{"formula": "Mg2ScZrAu2In2", "sg": "P-4m2", "xc": "HSE06", "calculated band gap [eV]": 0.00}
{"formula": "tetragonal Ti4Ag", "sg": "I4/mmm", "xc": "HSE06", "calculated band gap [eV]": 0.00}
{"formula": "YGa2Si2", "sg": "C2/m", "xc": "HSE06", "calculated band gap [eV]": 0.00}
{"formula": "orthorhombic AuCuGaAl", "sg": "Cmme", "case": "same cell size and shape as IrCuGaAl", "xc": "vdW-DF3-opt1", "calculated band gap [eV]": 0.00}
{"formula": "trigonal Ba3SrNb2O9", "sg": "P-3m1", "case": "(10-10) biaxial strain, ε_∥ = -4.5%, ε_⊥ = 0", "xc": "HLE17", "calculated band gap [eV]": 3.35}
{"formula": "MgPb2Zn2S5", "sg": "R3m", "xc": "GW (G₀W₀@PBEsol)", "calculated band gap [eV]": 0.85}
{"formula": "cinnabar CdTe", "case": "(10-10) biaxial strain, ε_∥ = +2.4%, ε_⊥ = 0", "xc": "r²SCANh", "calculated band gap [eV]": 1.02, "measured": "unstrained CdTe (phase not stated): band gap 1.44 eV (298 K, one of two polymorphs)"}
{"formula": "tetragonal ordered Rb1.5K0.5Se", "sg": "P-4m2", "case": "same cell size and shape as Rb3KS2", "xc": "HSEsol", "calculated band gap [eV]": 2.78}
{"formula": "cinnabar (HgS)", "sg": "P3221", "xc": "SOGGA", "calculated band gap [eV]": 1.36, "measured": "band gap 2.0 eV (red form)"}
{"formula": "tetragonal ScAg2Ga", "sg": "P4/mmm", "case": "same cell size and shape as ScPd2Ga", "xc": "HSE06", "calculated band gap [eV]": 0.00}
{"formula": "rhombohedral Ga3NO3", "sg": "R-3m", "xc": "HISS", "calculated band gap [eV]": 4.38}
{"formula": "rhombohedral ordered In0.375Al0.625P0.75As0.25", "sg": "R3m", "case": "same cell size and shape as In3Al5P6Sb2", "xc": "vdW-DF-cx", "calculated band gap [eV]": 0.79}
{"formula": "orthorhombic Ba6ZrSe5S3", "sg": "Fmm2", "xc": "RS-DDH", "calculated band gap [eV]": 3.37}
{"formula": "Mg3HgO4", "sg": "R-3m", "xc": "HSE06", "calculated band gap [eV]": 2.41}
{"formula": "β-brass (ZnCu)", "xc": "SOGGA", "calculated band gap [eV]": 0.00, "measured": "band gap 0 eV (metallic, no gap)"}
{"formula": "CsRbK2Se2", "sg": "P4mm", "xc": "HSE06", "calculated band gap [eV]": 2.81}
{"formula": "monoclinic Sr5MgS6", "sg": "C2/m", "xc": "HISS", "calculated band gap [eV]": 3.98}
{"formula": "cubic Mg3NiO4", "sg": "Pm-3m", "xc": "DD-RSH-CAM", "calculated band gap [eV]": 6.36}
{"formula": "tetragonal MgTeO4", "sg": "I-4", "xc": "HSE06", "calculated band gap [eV]": 5.06}
{"formula": "Mg2Si", "sg": "Fm-3m", "case": "+4.5% shear strain between [001] and [110]", "xc": "v2-sregTM", "remark": "doubtful: the gap is so narrow that the bands may be crossed or inverted", "calculated band gap [eV]": 0.07, "measured": "unstrained Mg2Si (antifluorite, Fm-3m): band gap 0.77 eV (0 K)"}
{"formula": "tetragonal AgCuHgSnS4", "sg": "I-4", "xc": "HSE06", "calculated band gap [eV]": 0.83}
{"formula": "orthorhombic Ti2IrRh3Sn2", "sg": "C222", "xc": "HSE06", "calculated band gap [eV]": 0.00}
{"formula": "BeMn3Se4", "sg": "R3m", "xc": "SOGGA", "remark": "not the ground state", "calculated band gap [eV]": 0.00}
{"formula": "tetragonal SrLa2InN", "sg": "P4/mmm", "xc": "LDA (VWN)", "calculated band gap [eV]": 0.00}
{"formula": "zinc-blende ZnS", "case": "[110] axis strained by +3%, remaining dimensions unchanged", "xc": "mTASK", "calculated band gap [eV]": 3.87, "measured": "unstrained ZnS (cubic, F-43m): band gap 3.68 eV (298 K)"}
{"formula": "RbBr3", "sg": "P-1", "case": "on the lattice of KBr3", "xc": "PBEsol", "calculated band gap [eV]": 1.66}
{"formula": "monoclinic ordered Cd0.5Hg0.25Mg0.25S0.25Se0.75", "sg": "Pm", "xc": "LDA", "calculated band gap [eV]": 0.50}
{"formula": "monoclinic CaWO4", "sg": "P2/c", "xc": "DSH", "calculated band gap [eV]": 6.38}
{"formula": "trigonal Cs2PbF6", "sg": "P-3m1", "xc": "vdW-DF-C09", "calculated band gap [eV]": 3.10}
{"formula": "cubic ScHfIrCu", "sg": "F-43m", "xc": "HSE06", "calculated band gap [eV]": 0.00}
{"formula": "rhombohedral BaCa2SeO6", "sg": "R-3", "case": "(0001) in-plane biaxial strain of +2%", "xc": "optB88-vdW", "calculated band gap [eV]": 1.44}
{"formula": "hexagonal MoN2", "sg": "P6422", "xc": "HSE06", "calculated band gap [eV]": 0.93}